Compound, Symmetry, Theory, Result
AuPS, Pnma, r2SCAN, average volume per atom 22.6 A^3/atom
Na₂LiAl₁₃Te₂₀(11̄1) surface, P1, r2SCAN, surface energy γ 0.24 J/m²
Nb14IrAl6C7, P63/m, r2SCAN, average volume per atom 14.6 A^3/atom
Mg₃B₂N₄, P4₂/nnm, HSE06, average volume per atom 14.8 A^3/atom